[HSE06] AuCu2GaSe4 (No. 121), under biaxial strain of +2% in the (100) plane (remark: doubtful: the average over energy may be far from the value at the Fermi level itself, and can even change the other way): near-Fermi-level density of states (DOS, window half-width ≈ 0.2 eV) = 0.466 states/eV per atom
[PBEsol] AgAlRhTi (No. 119): near-Fermi-level density of states (DOS, window half-width ≈ 0.2 eV) = 0.835 states/eV per atom, ⟨vF⟩ = 2.520 10⁵ m/s
[LDA] CaAl2 (R-3m) (remark: doubtful: it relaxed to a cell whose proportions differ from the given one's by over 8%): near-Fermi-level density of states (DOS, window half-width ≈ 0.2 eV) = 0.546 states/eV per atom, ⟨vF⟩ = 6.396 10⁵ m/s
[PBEsol] HfS3TeV (No. 156), under biaxial strain of +3% in the (0001) plane: near-Fermi-level density of states (DOS, window half-width ≈ 0.2 eV) = 0.461 states/eV per atom, degree of spin polarisation around EF = 80.33 %, maximum site-projected spin moment = 1.274 μ_B
[vdW-DF-C09] CaGa6Pt (No. 123), under biaxial strain of -0.5% in the (001) plane: near-Fermi-level density of states (DOS, window half-width ≈ 0.2 eV) = 0.284 states/eV per atom
[r²SCAN] Au4Zr (No. 87), +2% biaxial strain in (001), no Poisson relaxation: near-Fermi-level density of states (DOS, window half-width ≈ 0.2 eV) = 0.353 states/eV per atom, energy relative to the unstrained structure = 13.59 meV per atom, average in-plane stress (σxx + σyy)/2 (tensile > 0) = 5.690 GPa
[PBEsol] IrRhCoCu (P3m1): near-Fermi-level density of states (DOS, window half-width ≈ 0.2 eV) = 1.004 states/eV per atom, ⟨vF⟩ = 3.315 10⁵ m/s, degree of spin polarisation around EF = 16.22 %, maximum site-projected spin moment = 1.841 μ_B
[vdW-DF3-opt2] eta-AuSn4 (No. 68), strained +5.4% in shear between [001] and [100]: near-Fermi-level density of states (DOS, window half-width ≈ 0.2 eV) = 0.453 states/eV per atom
[optB86b-vdW] Ag7Ni (No. 139): near-Fermi-level density of states (DOS, window half-width ≈ 0.2 eV) = 0.372 states/eV per atom
[PBEsol] B4CrMoNb4 (No. 83): near-Fermi-level density of states (DOS, window half-width ≈ 0.2 eV) = 0.334 states/eV per atom, arithmetic mean of the Voigt and Reuss shear moduli = 199.1 GPa, Young's modulus (Voigt–Reuss–Hill average) = 482.2 GPa, C11 = 548.9 GPa, C12 = 129.6 GPa, C13 = 161.0 GPa
[optB86b-vdW] Al3La2Pd4Si (No. 115), under biaxial strain of +1.6% in the (100) plane (remark: doubtful): near-Fermi-level density of states (DOS, window half-width ≈ 0.2 eV) = 0.633 states/eV per atom
[HSE06] P2TaTi3 (No. 107) (remark: doubtful: the average over energy may be far from the value at the Fermi level itself, and can even change the other way): near-Fermi-level density of states (DOS, window half-width ≈ 0.2 eV) = 0.378 states/eV per atom
[PBEsol] IrCuAl2 (Cmme): near-Fermi-level density of states (DOS, window half-width ≈ 0.2 eV) = 0.082 states/eV per atom
[PBEsol+SOC] Co5Zr (No. 65): near-Fermi-level density of states (DOS, window half-width ≈ 0.2 eV) = 0.919 states/eV per atom, maximum site-projected spin moment = 1.328 μ_B, maximum absolute site-resolved orbital moment m_orb = 0.055 μ_B, relative energy E_rel (reference: F-43m structure) = 51.60 meV per atom
[r²SCAN] Co3Ni2Pt (No. 10), under uniaxial strain of +0.75% in the [010] direction: near-Fermi-level density of states (DOS, window half-width ≈ 0.2 eV) = 0.749 states/eV per atom, degree of spin polarisation around EF = -62.09 %, maximum site-projected spin moment = 2.064 μ_B, energy relative to the unstrained structure = 0.789 meV per atom, stress along the uniaxial loading direction (positive for tension) = 2.651 GPa
[r²SCAN] Pt3Ta (No. 225), in the TaCu3 lattice: near-Fermi-level density of states (DOS, window half-width ≈ 0.2 eV) = 0.611 states/eV per atom, ⟨vF⟩ = 5.246 10⁵ m/s
[PBEsol] PtTi3 (No. 223): near-Fermi-level density of states (DOS, window half-width ≈ 0.2 eV) = 1.229 states/eV per atom
[PBEsol] PtZn7Ni (Fmm2): near-Fermi-level density of states (DOS, window half-width ≈ 0.2 eV) = 0.317 states/eV per atom, arithmetic mean of the Voigt and Reuss shear moduli = 39.35 GPa, Young's modulus (Voigt–Reuss–Hill average) = 107.0 GPa, ν_VRH = 0.360, polycrystalline longitudinal sound velocity = 4.274 km/s, speed of sound (shear waves, polycrystal) = 1.999 km/s
[HSE06] RaIrNiSe6 (P312), on the lattice of RaIrPtSe6: near-Fermi-level density of states (DOS, window half-width ≈ 0.2 eV) = 0.340 states/eV per atom
[r²SCAN] Sr2Au6In (Fm-3m), at 1 GPa (remark: doubtful): near-Fermi-level density of states (DOS, window half-width ≈ 0.2 eV) = 0.224 states/eV per atom
[LDA+SOC] PtPdSi (Amm2), +3% uniaxial strain along [100]: near-Fermi-level density of states (DOS, window half-width ≈ 0.2 eV) = 0.231 states/eV per atom
[rSCAN] nickel (Ni) (No. 223): near-Fermi-level density of states (DOS, window half-width ≈ 0.2 eV) = 1.969 states/eV per atom, degree of spin polarisation around EF = -86.13 %, maximum site-projected spin moment = 0.722 μ_B; vs measured: Ni (fcc, Fm-3m): ordered moment 0.6 μB (for Ni, 0 K, neutron diffraction)
[r²SCAN] Pd2W3 (No. 139), under biaxial strain of +2% in the (110) plane: near-Fermi-level density of states (DOS, window half-width ≈ 0.2 eV) = 0.721 states/eV per atom, average in-plane stress (σxx + σyy)/2 (tensile > 0) = 1.884 GPa
[PBEsol] ZnPd2In (Fm-3m): near-Fermi-level density of states (DOS, window half-width ≈ 0.2 eV) = 0.368 states/eV per atom, ⟨vF⟩ = 9.652 10⁵ m/s, arithmetic mean of the Voigt and Reuss shear moduli = 22.24 GPa, Young's modulus (Voigt–Reuss–Hill average) = 63.61 GPa, C11 = 154.9 GPa, C12 = 149.8 GPa